DFT results

Crystal & Space group & Case & Method & Remark & Result \\
\hline
HI adsorbed on the Rh(111) surface with 1.9 preadsorbed Cp ligands per nm² & - & A = 1.57 nm² & RPBE//rev-vdW-DF2 & the same calculation in rev-vdW-DF2 missed its lab check on clean surfaces; an adsorbed state may be short-lived; the clean surface was searched harder than the layer; the clean surface's cell may differ in width & adsorption energy relative to that on the clean surface (positive = destabilized) 0.29 eV \\
BiSbTe$_{3}$ & #10 & point defect As$_\text{Sb}$, ordered alloy & r2SCAN+rVV10 with HSE06 band edges & this method missed its lab check & sole stable charge state 0.00 e \\
Ir(CHD)* → Ir* + CHD* step on Ir(100) & - & chd: 1,3-cyclohexadiene & r2SCAN+rVV10//rev-vdW-DF2 & the same calculation in rev-vdW-DF2 missed its lab check; the barrier may be too low, as DFT didn't follow the whole path; the saddle is mainly another motion than the bond's breaking & activation energy from the adsorbed reactant 1.19 eV \\
aqueous oxidation of the Ge-H bond of GeH$_{2}$(SiH$_{3}$)-H (a SiGe cluster model) by H$_{2}$O$_{2}$ with NH$_{3}$ & - & one-step oxidation by 1 molar preassociated etchant with 3 added explicit waters & ωB97M-V/SMD//B3LYP-D4 & this method missed its lab check; the change with temperature is unreliable; B3LYP-D4 and ωB97M-V disagree, so the saddle may be misplaced; probably too high, as this functional overestimates saddles with a long O-O bond; ωB97M-V's barriers for Ge and SiGe are far above those from measured etch rates & Gibbs free energy of activation ΔG‡ at 80 °C for the greatest climb from the reactants or any previously reached minimum 169.0 kJ/mol; decadic logarithm of the Eyring–Polanyi rate per bond in s⁻¹ at 80 °C with the pre-formed etchant complex at 1 mol dm⁻³ -12.1 \\
TaSi2 & P6222 & free-standing 2.4 nm thick (0001) film, 11 atomic layers, 300 K, current along [11-20] & PBEsol on rescaled r2SCAN geometries & not checked against measurements & width-normalised ballistic conductance for a chemical potential shift of -0.2 eV 13.0 G₀/nm; width-normalised ballistic conductance for a chemical potential shift of -0.1 eV 13.7 G₀/nm; width-normalised ballistic conductance for a chemical potential shift of +0.1 eV 12.6 G₀/nm; width-normalised ballistic conductance for a chemical potential shift of +0.2 eV 12.6 G₀/nm \\
bare θ-TaN(0001), ending in Ta & - & surface Ta atom (bonded to 3 N, and to Cl and Hf of the adsorbate; level with the adsorbate-free surface's top heavy atom; one of 2 alike) beside reacted HfCl4 (split into Cl2Hf (on Ta) and 2 × Cl (on Ta)), adsorption density 1.12 nm⁻² & r2SCAN+rVV10 & the surface is metastable, as it has a lower form; other products may be lower & length of the shortest tantalum–nitrogen bond 2.20 Å; d$_{max}$(Ta–N) 2.23 Å; Ta–Cl(ads) bond length 2.57 Å; Ta–Hf(ads) bond length 2.77 Å \\
the aqueous cleavage of the Si-As bond of Si(OH)3-AsH2 (a cluster model of arsenic-doped silicon) by HF2⁻ & - & 3 further explicit waters, etchant at 1 mol/L, associative path & LC-ωPBE-D3(BJ)/SMD//B3LYP-D4 & this method missed its lab check & G(INT2) − G(separated reactants) at 25 °C (bond broken, new group on the center) 22.6 kJ/mol; Gibbs free energy of TS3 (H transfer) relative to the separated reactants at 25 °C 22.3 kJ/mol \\
ZnI$_{2}$(ads) → ZnI(ads) + I(ads) on the Mo(110) surface & - & - & optB88-vdW//rev-vdW-DF2 & the same calculation in rev-vdW-DF2 missed its lab check & apparent activation energy relative to the gas-phase reactant -3.65 eV \\
clean TiN(100) & - & B atom (in BH2; bonded to 2 H, and to N and Ti of the surface) of the adsorbed product of the step BH3 → BH2* + H*, adsorption density 0.86 nm⁻² & RPBE ΔSCF on r2SCAN+rVV10 geometries & not checked against measurements; the product may have lower forms & XPS chemical shift of B 1s vs. B bonded to 3 H in BH$_{3}$(g) (adsorbate-free surface work function added) -6.37 eV \\
β-Si$_{3}$N$_{4}$(0001) surface with 6.0 NH$_{2}$ and 6.0 NH groups per nm² & - & Si atom (in C4H12N2Si; bonded to H and 2 N, and to N of the surface) of the adsorbed product of the step N-SiH(NMe2)2* + H → N-SiH(NMe2)(NMeCH2)* + H2 (earlier: SiH(NMe2)3 binds at N-H and loses NMe2 as HNMe2), adsorption density 0.67 nm⁻² & r2SCAN on r2SCAN+rVV10 geometries & the product may have lower forms & ground-state q$_{Bader}$(Si) 2.98 e; Bader charge of Si with the core hole (hole charge included) 2.76 e; ΔN$_{Bader}$ of the adsorbate (core-hole state minus ground state, overestimates charge transfer) 0.31 \\
bare C54-TiSi2(001) & - & surface Ti atom (bonded to 8 Si, and to P of the adsorbate; level with the adsorbate-free surface's top heavy atom) beside reacted PCl3 (split into P (on Si and Ti) and 3 × Cl (on Ti)), coverage 0.64 per nm² & RPBE ΔSCF on r2SCAN+rVV10 geometries & its lab check passed, but had no case like this; the thin slab distorts; the surface is metastable, as it has a lower form; other products may be lower & Ti 2p3/2 core-level shift with respect to the substrate line 0.44 eV \\
clean AlN(10-10) slab & - & reaction CBr4(g) → CBr3* + Br* (dissociative adsorption; CBr3 goes to the Al atom and Br to the N atom) at two bonded surface atoms (bare Al and bare N), simulation cell of area 1.23 nm² & r2SCAN+rVV10 & not checked against measurements & E(pre-reaction complex) − E(surface) − E(gas-phase reactant) -1.31 eV \\
AlN (wurtzite), Mg content 8.33% and Si content 8.33% of cation sites & - & (0001) film, equibiaxial strain -1%, one SQS realization (Al$_{40}$Mg$_{4}$Si$_{4}$N$_{48}$), lowest unconstrained path found for polarization switching in 48 f.u. & HSE06 on r2SCAN+rVV10 geometries & not checked against measurements & energy barrier to polarisation reversal, ΔE$_{b}$ 83.5 meV per formula unit \\
hydroxylated α-Al$_{2}$O$_{3}$(0001), with 15.3 bridging OH per nm² & - & reaction O-H* + B(NMe2)3 → O-B(NMe2)2* + HNMe2 (first ligand exchange), simulation cell of area 1.37 nm² & r2SCAN+rVV10 & - & vacuum-aligned highest occupied eigenvalue of the initial slab -5.57 eV; slab LUMO energy relative to vacuum before the reaction step -0.60 eV; outward dipole change Δμ per cell (TS − initial surface) 0.14 e Å \\
alpha-quartz SiO2 & P3221 & P on Si's site next to interstitial H, net spin 1 μB at charge -1 and 0 μB at charge -2, in a metastable form at charge -2 & DD-r2SCAN & one charge is never the lowest (negative U); a lower electronic state was found; the pair isn't bound at some charges; one vibration describes it poorly; such barriers missed their lab check, and real ones can be far lower & classical e⁻ capture barrier (CCD curve crossing, q$_{initial}$ = -1) 0.34 eV; ΔE$_{b}$ for e⁻ capture (Marcus), initial charge state -1 0.23 eV \\
acid dissociation [Sn(H$_{3}$SiO$_{4}$)(OH)$_{3}$(H$_{2}$O)$_{2}$] ⇌ [Sn(H$_{3}$SiO$_{4}$)(OH)$_{4}$(H$_{2}$O)]⁻ + H⁺ in water & - & ligand, in any protonation state: silicate & r2SCAN-D4/SMD//B3LYP-D4 with 12 explicit outer waters & the same calculation in ωB97M-V/SMD missed its lab check; the method's mean absolute error on like measurements is 2.6 log units & acidity constant pK_a at 25 °C 3.1 \\
zircon-type ZrSiO$_{4}$ & - & point defect Mo$_\text{i}$ & DD-RSH-CAM & a lower state may be missing; less sure for a partly filled d or f shell; a charge may not be stable; this method missed its lab check & (+5/+4) charge transition level above the VBM 2.87 eV; (+5/+4) charge transition level below the CBM 5.12 eV; (+4/+3) charge transition level above the VBM 2.97 eV; (+4/+3) charge transition level below the CBM 5.02 eV \\
AlI$_{3}$(ads) → AlI$_{2}$(ads) + I(ads) on Al/Cu-terminated η2-CuAl(001) in the b < c < a axis setting & - & - & optB88-vdW//rev-vdW-DF2 & the same calculation in rev-vdW-DF2 missed its lab check & activation energy from the adsorbed reactant 0.13 eV; apparent activation energy relative to the gas-phase reactant -2.47 eV \\
Si dangling bond (backed by two Si and one O) with added NH2 near the interface of La-doped HfO2/SiO2 on Si(001) & - & 0.4 Å from the bottom SiO$_{2}$/Si(001) interface (interface 4), on the Si side & HSE06 & one site in one model; its depth differs with its charge & net spin polarization N↑ − N↓ in charge state 0 0.00 μB \\
the product complex of the gas-phase protolysis Co(CH2CHCH2)(CO)3 + (CH3)3CNH2 → Co((CH3)3CNH)(CO)3 + CH3CHCH2 & - & singlet & ωB97X-V & - & scissile Co–C bond distance 2.13 Å; Mayer bond order for the cobalt–carbon bond that undergoes cleavage in the reaction 1.06; scissile H–N bond distance 2.42 Å; Mayer bond order for the hydrogen–nitrogen bond that undergoes cleavage in the reaction 0.00; Co–N distance (bond formed in the reaction) 1.97 Å; Mayer bond order of the new Co–N bond made by the reaction 0.77 \\
clean (001)-oriented monoclinic HfO$_{2}$ surface & - & surface Hf atom (bonded to 5 O, and to Cl of the adsorbate; 0.9 Å below the adsorbate-free surface's top heavy atom) beside intact adsorbed TaCl5, adsorption density 0.95 nm⁻² & HSE06 ΔSCF on r2SCAN+rVV10 geometries & its lab check passed, but had no case like this; the surface is metastable, as it has a lower form; its calibration, in a metal, may not carry over; at best metastable, as a reacted form is lower; less sure for a transition metal in a compound & Hf 4f7/2 core-level binding energy (CLBE, from the surface's pre-adsorption vacuum level, aligned to one measured peak) 22.02 eV \\
pristine (010) facet of Pnma NiSi (smallest lattice constant b) & - & surface Ni atom (bonded to 4 Si, and to F of the adsorbate; 0.1 Å above the adsorbate-free surface's top heavy atom) beside intact adsorbed SF4, adsorption density 0.89 nm⁻² & r2SCAN on r2SCAN+rVV10 geometries & the thin slab distorts; the surface is metastable, as it has a lower form; at best metastable, as a reacted form is lower & ground-state q$_{Bader}$(Ni) -0.30 e; Bader charge of Ni with the core hole (hole charge included) 0.07 e \\
non-crystalline SnO$_{2}$ & - & reaction Sn-O + HBr → Sn-Br + H-O of one molecule with one Sn-O bond, initial state with the molecule next to one typical site: 2.05 Å bond, target Sn with 6 O neighbors, leaving O with 3 Sn neighbors, angles to the bond 102° and 130° & r2SCAN+rVV10 & a learned potential made the glass; other bonds change too & Bader atomic charge Q of the attacked tin centre 2.52 e; Bader charge on the leaving O atom -1.29 e; net Bader charge on the reacting molecule's Br -0.04 e; QTAIM charge of the transferred H atom 0.14 e \\
amorphous ternary oxide containing indium and gallium in a mole ratio of 1 to 5 & - & O atom (bonded to 3 Ga at 1.83 to 1.95 Å), non-defective cell, melt-quench realization 5 & LAK on r2SCAN geometries & such values missed their lab check; a learned potential made the glass & oxygen-17 quadrupolar coupling C_Q 4.54 MHz \\